Simulation summary

When the rock-salt LaP(100) surface is calculated with r²SCAN+rVV10, the surface energy is 0.8 J/m^2.

When the Rb2GeCl6(111) surface (Fm-3m) is calculated with r²SCAN+rVV10, the surface energy is 0.2 J/m^2.

When the Ti3HfBa4O12(211) surface (I4mm) is calculated with r2SCAN, the surface energy is 1.1 J/m^2.

When the TaTi4N5(01-18) surface (R3m) is calculated with r2SCAN, the surface energy is 1.8 J/m^2.

When the TeO2(010) surface (Pbcn) is calculated with r2SCAN, the surface energy is 0.2 J/m^2.

When the half-Heusler PtLuSb(111) surface (F-43m) is calculated with r2SCAN (remark: may be polar), the surface energy is 1.5 J/m^2.

We ran r2SCAN on the AlTiOs2(112) surface (P4/mmm) and found that its surface energy is 3.1 J/m^2.

When the MoTa2N3(10-10) surface (P-62m) is calculated with r2SCAN, the surface energy is 2.6 J/m^2.

When the (001) surface of KFePtO4 (P21/m) is calculated with r²SCAN+U, the surface energy is 0.5 J/m^2.

We ran r²SCAN+rVV10 on the In3MgLiAs4(114) surface (P-4m2) and found that its surface energy is 0.7 J/m^2.

We ran r²SCAN+rVV10 on the (021) surface of Cs2BaIr (Cmcm) and found that its surface energy is 0.2 J/m^2.

We ran r²SCAN+rVV10 on the NbTeI(11-23) surface (R3m) (remark: may be polar) and found that its surface energy is 0.4 J/m^2.

We ran r2SCAN on the Ga2ZnGeP4(211) surface (I-42m) and found that its surface energy is 1.0 J/m^2.

When the Ti2BS(0001) surface (R-3m) is calculated with PBEsol, the surface energy is 1.6 J/m^2.

We ran r2SCAN on the CuSi2P3(010) surface (Cc) and found that its surface energy is 0.9 J/m^2.

When the La2Sr3O6(10-1) surface (C2/m) is calculated with r2SCAN, the surface energy is 0.6 J/m^2.